Computed values

a free-standing (100) film of 2 cation layers cut from polar orthorhombic (Pca21) HfO2, polar axis c, with 2 H2O taken up on each face per 25 Å² cell / r2SCAN+rVV10 (remark: not checked against measurements) / interlayer spacing between cation layers 1 and 2 (numbered from the surface, averaged over both faces) 2.662 Å
a free-standing (011) film of 10 cation layers cut from polar orthorhombic (Pca21) Hf0.5Zr0.5O2, polar axis c, Hf and Zr in alternate planes, bare / r2SCAN+rVV10 (remark: not checked against measurements; it may have no barrier to the lower form; only metastable) / out-of-plane distance between metal-ion layers 1 and 2, numbered from the positively poled face 1.763 Å / out-of-plane distance between metal-ion layers 2 and 3, numbered from the positively poled face 1.732 Å / out-of-plane distance between metal-ion layers 3 and 4, numbered from the positively poled face 1.804 Å / out-of-plane distance between metal-ion layers 4 and 5, numbered from the positively poled face 1.808 Å / out-of-plane distance between metal-ion layers 5 and 6, numbered from the positively poled face 1.791 Å / out-of-plane distance between metal-ion layers 6 and 7, numbered from the positively poled face 1.832 Å
a free-standing (111) film of 8 cation layers cut from polar orthorhombic (Pca21) ZrO2, polar axis c, bare / r2SCAN+rVV10 (remark: not checked against measurements) / out-of-plane distance between metal-ion layers 1 and 2, numbered from the positively poled face 2.950 Å / out-of-plane distance between metal-ion layers 2 and 3, numbered from the positively poled face 2.989 Å / out-of-plane distance between metal-ion layers 3 and 4, numbered from the positively poled face 2.987 Å / out-of-plane distance between metal-ion layers 4 and 5, numbered from the positively poled face 2.987 Å / out-of-plane distance between metal-ion layers 5 and 6, numbered from the positively poled face 2.986 Å / out-of-plane distance between metal-ion layers 6 and 7, numbered from the positively poled face 2.983 Å